Computed values

| Crystal | Symmetry | Method | Bandwidth of hyperbolic dispersion [eV] | C*<sub>ab</sub> | L* value | a* (+ red, − green) | b* value | Lowest plasma energy ħω_p over all polarisations [eV] |
|---|---|---|---|---|---|---|---|---|
| SnPbTe<sub>4</sub> | P-3m1, #164 | r²SCAN+rVV10 | 0.00 | 5 | 83 | -2 | -4 | 2.44 |